First-principles data

Compound	System	Theory	Remark	Result
rearranged model of amorphous InGaZnO<sub>4</sub> with OH termination in which bromine replaces 5.2 OH groups per square nanometer	removal of one surface atom as ZnBr2(g), in-plane supercell area: 1.16 nm2	r2SCAN+rVV10	not checked against measurements; a rebuilt layer, which a real surface needn't reach; an upper bound; one patch of a glass that a learned potential made	energy of removal at the most favourable site found, using surface ligands where any are needed 3.50 eV
F⁻ + In(NH<sub>2</sub>)⁺ ion-pair channel of gas-phase InF(NH<sub>2</sub>) under electron impact	-	B2GP-PLYP-D3(BJ)//ωB97X-D3(BJ)	not checked against measurements	thermodynamic threshold (T = 0 K) 7.55 eV